First-principles data

Crystal, Space group, Case, Functional, Remark, Density of states within about 0.2 eV of the Fermi level [states/eV per atom]
Rh5Sc4Zr (110) surface, P4/mmm, 6.8 Å film, HSE06 hybrid DFT, -, 0.398
Ca2In3Pd2 (110) surface, C2/m, 8.0 Å film, r2SCAN+D3(BJ)-ATM, doubtful, 0.472